Computed values

cubic TaN(100), bare before modification, with each of 5.2 N per nm² replaced by 2 O, reaction N(surface) + 2 H2O(g) → 2 O(surface) + NH3(g) + 1/2 H2(g), A = 0.77 nm² per surface cell / r2SCAN+rVV10 (remark: not checked against measurements; a rebuilt layer, which a real surface needn't reach; the slab may be too thin; the starting surface has a lower form) / mean reaction energy (from zero up to this coverage) -3.44 eV / mean reaction energy (from 2.6 per nm² up to this coverage) -3.69 eV
initially bare monoclinic WO3(001), after replacing 5.5 O per nm² by 2 Cl each, reaction O(surface) + Cl2(g) → 2 Cl(surface) + 1/2 O2(g), 1.08 nm² cell / RPBE//r2SCAN+rVV10 (remark: not checked against measurements; a rebuilt layer, which a real surface needn't reach) / mean reaction energy (from zero up to this coverage) 1.14 eV
N adsorbed on clean Ag(111), coverage 3.5 nm⁻², reaction NH3(g) → N(surface) + 3/2 H2(g), A = 0.86 nm² per surface cell / r2SCAN+rVV10 (remark: this method missed its lab check; a rebuilt layer, which a real surface needn't reach) / mean reaction energy (from zero up to this coverage) 3.67 eV
initially bare Cu2O(111), after adsorbing 9.7 HBr per nm², reaction HBr(g) → HBr(surface, split or whole), 1.24 nm² cell / r2SCAN+rVV10 (remark: not checked against measurements; a rebuilt layer, which a real surface needn't reach) / mean reaction energy (from zero up to this coverage) -1.53 eV / mean reaction energy (from 7.3 per nm² up to this coverage) -0.90 eV